Q: What does ωB97M-V//ωB97X-D3(BJ) give for the gas-phase reaction Ru(C2H5)Cp(CO) + Si(OH)(CH3)(OSiH3)2 → RuH(OSi(CH3)(OSiH3)2)(C2H5)Cp(CO) (second reactant: a molecular model of a silanol beside a methyl; surface modeled: a low-k organosilicate) (remark: not checked against measurements; a species has a lower, rearranged form)?
A: The molar reaction enthalpy Δ_rH at T = 298 K is 22.5 kJ mol⁻¹, the Gibbs free energy of reaction at 100 °C and 1 bar is 104.9 kJ mol⁻¹, the Gibbs free energy of reaction at 200 °C and 1 bar is 127.4 kJ mol⁻¹, the Gibbs free energy of reaction at 300 °C and 1 bar is 149.9 kJ mol⁻¹ and the Gibbs free energy of reaction at 400 °C and 1 bar is 172.3 kJ mol⁻¹.

Task: estimate the r²SCAN-D4//PBE0-D3(BJ) result for the gas-phase reaction Zn(C2H5)(hfac) → Zn + CH3CH2OC(CF3)CHC(CF3)O (hfac: hexafluoroacetylacetonate) (remark: not checked against measurements).
Answer: enthalpy change for the reaction at 298 K 211.5 kJ mol⁻¹

Q: What does PW6B95-D3(BJ)//ωB97X-D3(BJ) give for the gas-phase formation of Nb(C2H5)Cl4 and Zn(C2H5)Cl from NbCl5 and Zn(C2H5)2 via ligand exchange (remark: not checked against measurements)?
A: The molar reaction enthalpy Δ_rH at T = 298 K is -58.8 kJ mol⁻¹.

Task: estimate the PW6B95-D3(BJ)//ωB97X-D3(BJ) result for the gas-phase conversion of In(CH3)3 to In(SiCl3)(CH3)2 via silylation by SiHCl3 with release of CH4 (remark: not checked against measurements).
Answer: molar reaction enthalpy Δ_rH at T = 298 K -67.2 kJ mol⁻¹

Task: estimate the r²SCAN-D4//PBE0-D3(BJ) result for the gas-phase reaction ZnH(nPr) → ZnH2 + propene (remark: not checked against measurements).
Answer: ΔH(298 K) of reaction 97.7 kJ mol⁻¹

Q: What does ωB97M-V//PBE0-D3(BJ) give for the gas-phase reaction TaMe5 + H2S → TaMe4(SH) + CH4 (remark: not checked against measurements)?
A: The ΔH(298 K) of reaction is -124.3 kJ mol⁻¹, the free energy change ΔG for the reaction at 298 K, 1 bar is -125 kJ mol⁻¹, the free energy change ΔG for the reaction at 500 K, 1 bar is -125 kJ mol⁻¹ and the free energy change ΔG for the reaction at 700 K, 1 bar is -125 kJ mol⁻¹.

Task: estimate the ωB97M-V//PBE0-D3(BJ) result for the gas-phase reaction Ge(OiPr)4 + NH3 → Ge(NH2)(OiPr)3 + iPrOH (remark: not checked against measurements).
Answer: ΔH(298 K) of reaction 30.4 kJ mol⁻¹, free energy change ΔG for the reaction at 298 K, 1 bar 17 kJ mol⁻¹, free energy change ΔG for the reaction at 500 K, 1 bar 5 kJ mol⁻¹ and free energy change ΔG for the reaction at 700 K, 1 bar -8 kJ mol⁻¹

Task: estimate the RPBE//PBE0-D3(BJ) result for the gas-phase reaction cyclo[C(C(CH2)(CH3))CHCHC(CH3)CHCH] → cyclo[C(C(CH2)(CH3))CHCHC(CH2)CHCH] + H (remark: not checked against measurements).
Answer: enthalpy change for the reaction at 298 K 340.4 kJ mol⁻¹

Q: What does r²SCAN-D4//PBE0-D3(BJ) give for the gas-phase reaction AlF2I → AlFI + F (remark: not checked against measurements)?
A: The enthalpy change for the reaction at 298 K is 620.7 kJ mol⁻¹.

Task: estimate the CCSD(T)//PBE0-D3(BJ) result for the gas-phase reaction MoO2HCl → MoO2 + HCl (remark: not checked against measurements; a large T1 diagnostic).
Answer: ΔH(298 K) of reaction 309.0 kJ mol⁻¹

Task: estimate the PW6B95-D3(BJ)//ωB97X-D3(BJ) result for the gas-phase conversion of SiH2Cl2 to SiH2ClSiCl3 via silylation by SiHCl3 with release of HCl (remark: not checked against measurements).
Answer: molar reaction enthalpy Δ_rH at T = 298 K 94.3 kJ mol⁻¹

Q: What does ωB97M-V//PBE0-D3(BJ) give for the gas-phase reaction Al(OtBu)3 + H2S → Al(OtBu)2(SH) + tBuOH (remark: not checked against measurements)?
A: The ΔH(298 K) of reaction is 30.1 kJ mol⁻¹, the free energy change ΔG for the reaction at 298 K, 1 bar is 18 kJ mol⁻¹, the free energy change ΔG for the reaction at 500 K, 1 bar is 7 kJ mol⁻¹ and the free energy change ΔG for the reaction at 700 K, 1 bar is -5 kJ mol⁻¹.

Q: What does ωB97M(2)//PBE0-D3(BJ) give for the gas-phase reaction GaH2(nPr) → GaH3 + propene (remark: not checked against measurements)?
A: The ΔH(298 K) of reaction is 103.6 kJ mol⁻¹.

Task: estimate the PBE0-D3(BJ) result for the gas-phase reaction AlMe2(NEt2) → AlMe2(NHEt) + C2H4 (remark: not checked against measurements).
Answer: ΔH(298 K) of reaction 84.1 kJ mol⁻¹ and entropy change of the reaction at 298 K and 1 bar 173 J/(mol K)

Q: What does CCSD(T)//ωB97X-D3(BJ) give for the gas-phase ligand exchange HfI4 + AlH(CH3)2 → HfHI3 + Al(CH3)2I (remark: not checked against measurements)?
A: The molar reaction enthalpy Δ_rH at T = 298 K is 33.7 kJ mol⁻¹.

Task: estimate the r²SCAN-D4//PBE0-D3(BJ) result for the gas-phase reaction TeH(SiMe3) → Te + SiHMe3 (remark: not checked against measurements; spin-orbit coupling is treated only roughly).
Answer: ΔH(298 K) of reaction 171.1 kJ mol⁻¹